First-principles data

Ge1 Si2 (Imm2, #44), (001) plane strained biaxially by +1.6%; DFT (LDA) (remark: without LO-TO splitting); highest zone-center phonon frequency 479 cm⁻¹